DFT results

compound	method	remark	unrelaxed work of separation [J/m²]	spacing [Å]	work function of the contact [eV]	change of vacuum level on adding the sheet [eV]
Tl(0001)/1L SnS2 junction	r2SCAN+rVV10	-	0.620	2.787	3.672	1.421
Cu(100)/1L HfS2 junction	r2SCAN+rVV10	-	1.060	2.15	4.663	0.399
Ti(10-10)/1L α-In2Se3 (tetrahedral In down) junction	r2SCAN+rVV10	the sheet didn't stay whole	6.335	0.958	3.679	1.755
Cr(110)/1L MoSi2N4 junction	r2SCAN+rVV10	-	0.901	2.20	5.066	-1.578
W(111)/1L SnS junction	r2SCAN+rVV10	the sheet didn't stay whole	3.979	1.525	4.224	-0.064
Sc(0001)/1L ZrS2 junction	r2SCAN+rVV10	the sheet didn't stay whole	3.293	1.804	3.656	1.556
Os(10-10)/1L PdSe2 junction	r2SCAN+rVV10	the sheet didn't stay whole	5.170	1.706	5.110	0.181
Ni(100)/1L antimonene junction	r2SCAN+rVV10	-	1.902	2.156	5.062	-0.627